TeCl (space group C2/m) / r2SCAN+D4 / computed band gap: 1.1 eV
monoclinic MnTiBr₅ (space group C2/m) / r2SCAN+U+rVV10 / density: 4.22 g/cm³ / energy above competing phases: 38 meV/atom
orthorhombic CsAgMnF₆ (space group Imma) / r2SCANh / largest atomic moment: 2.83 μB / magnetisation: 0.24 T / lead of parallel spins over the best other order: 6 meV per magnetic atom
Ba2Cd(BO3)2 (space group C2/m) / r²SCAN / computed band gap: 4.0 eV
monoclinic cobalt trifluoride (space group C2/c) / PBE+U / formation energy: -2.1 eV/atom; vs expt.: CoF3 (hexagonal, R-3c): formation enthalpy -789.9 kJ/mol (298 K)
rhombohedral Mg₄As₂Te (space group R3̄m) / HSE / computed band gap: 1.3 eV
orthorhombic SrYCo₂O₆ (space group Imm2) / r²SCAN / net magnetic moment: 0.0 μB/atom
ZrWO4F2 (space group P1) / r²SCAN / density: 5.06 g/cm³ / energy above competing phases: 36 meV/atom / cohesive energy: 6.43 eV/atom
tetragonal LiOsBrF₅ (space group P4/n) / r²SCAN / volume: 17 Å³/atom
tetragonal Pt₂ZnGa₃ (space group P4̄m2) / r²SCAN / bulk modulus: 131 GPa
monoclinic KFe₂O₄ (space group C2/m) / r2SCAN+U (remark: the magnetic order is undecided) / net magnetic moment: 0.9 μB/atom
tetragonal AgFeBr₄ (space group P4̄2c) / r2SCAN+U+rVV10 / largest atomic moment: 3.88 μB / magnetisation: 0.00 T / lead of parallel spins over the best other order: -8 meV per magnetic atom